At the transition-state theory on HSE06-D3(BJ)//r2SCAN+rVV10 (no better than guessing on published processes) level, the initial uptake of AsH3 with no inhibitor on Si(110), with one H on each top Si atom versus amorphous SiO2 with 4.1 OH per nm² (at 10 Pa precursor) (remark: r2SCAN+rVV10 missed its lab check on sticking probabilities; first steps on ideal surfaces, not a film's selectivity; one patch of a glass that a learned potential made; the limits are for a further step that takes 1 s or no time; the slab has a lower form; this approach missed its lab check on selectivity) shows a lower limit of log10 of the uptake rate on H-terminated Si(110) over that on SiO2 (400 °C) of -0.6, a lower limit of log10 of the uptake rate on H-terminated Si(110) over that on SiO2 (500 °C) of -0.5, a lower limit of log10 of the uptake rate on H-terminated Si(110) over that on SiO2 (600 °C) of -0.4, a upper limit of log10 of the uptake rate on H-terminated Si(110) over that on SiO2 (400 °C) of 4.0, a upper limit of log10 of the uptake rate on H-terminated Si(110) over that on SiO2 (500 °C) of 3.5 and a upper limit of log10 of the uptake rate on H-terminated Si(110) over that on SiO2 (600 °C) of 3.1.